Compound; Symmetry; Functional; Remark; Formation energy from the elements [eV atom⁻¹]
WTiN; I41md, No. 109; LDA; doubtful: it includes the strain energy of another functional's geometry; -1.0
V6FeIr; Pm-3; AM05; doubtful: it includes the strain energy of another functional's geometry; -0.3
W2VGeSi5; Fmm2, No. 42; vdW-DF-C09; doubtful: it includes the strain energy of another functional's geometry; -0.3
SnGe3SeSTe2; Pm, No. 6; OFR2; doubtful: it includes the strain energy of another functional's geometry; -0.2
Rh8Sn; I4/mmm; PET-OMAD-S (machine-learned potential); -; -0.1
Cs2AlGaC4O12; P-1; PBEsol; doubtful: it relaxed to a cell whose proportions differ from the given one's by over 8%; -1.9
RhAsP; P21, No. 4; HSE06; doubtful: it includes the strain energy of another functional's geometry; -0.8
Be2Ge2PSb3; C2, No. 5; HSE06; -; -0.1
AlCu3Ag2; P2/m, No. 10; r²SCAN; -; 0.0
V2AgGa; P21/m; LDA; doubtful: it includes the strain energy of another functional's geometry; 0.0
NiAgCu2Al6; P3m1; HSE06; doubtful: it includes the strain energy of another functional's geometry; -0.2
InKO2; P63/mmc, No. 194; r²SCAN+D4; -; -1.8
NiFeSe4; C2/m, No. 12; rVV10; -; -0.2
AuPtTi; P4/nmm, No. 129; PBEsol; -; -0.7
SnCuSb; P3m1, No. 156; LDA; doubtful: it includes the strain energy of another functional's geometry; 0.1
CuRh8; I4/mmm, No. 139; r²SCAN+D3(BJ); -; 0.1